Simulation summary

Ni5Cu6 (C2/m) was studied in PBEsol, where its average distance from Cu to its 12 nearest neighbors equals 2.487 Å.
A neutral Ga-on-B antisite in a sheet of GaBNP (32-atom cell) was studied in HSE06, where its electron affinity (EA) equals 3.69 eV.
A neutral niobium monovacancy (V_Nb) (site 2 of 3) in Nb₁₀Si₆C (P3̄1m) (34 atoms per supercell, pure elements as reference) was studied in LDA (remark: doubtful: it includes the strain energy of another functional's geometry), where its ΔEf equals 2.20 eV.
Within HSE06+D3(BJ), an aluminum-on-niobium substitution (Al_Nb) (site 1 of 2) in niobium diselenide (NbSe₂) (P6₃/mmc) (1 in every 12 substituted) is found to have a mean density of states in a window of roughly ±0.4 eV centred on EF of 0.460 states/eV per atom.
A neutral aluminum monovacancy (V_Al) (next to 9 Al and 3 Ga) in Al₃Ga₂ (R3̄m) (65-atom simulation cell, Al-rich chemical potentials) was studied in HSE06 (remark: doubtful: it includes the strain energy of another functional's geometry), where its ΔEf equals 0.37 eV.
A neutral Ga-on-P antisite (site 2 of 5) in In3Ga4P5As2 (Cm) (42-atom cell) was studied in r2SCAN (remark: doubtful), where its calculated largest energy gap near the Fermi level equals 0.381 eV.
A film, in (101) orientation, of tungsten digermanide (WGe₂) (slab thickness of about 12 Å) was studied in PBEsol, where its calculated electronic band gap equals 0.00 eV.
A neutral tellurium monovacancy (V_Te) (next to 3 Ga and 3 In) in InGeGaTe₃ (P3m1) (24 atoms per supercell, pure elements as reference) was studied in SevenNet-l3i5 (machine-learned potential), where its ΔEf equals 1.02 eV.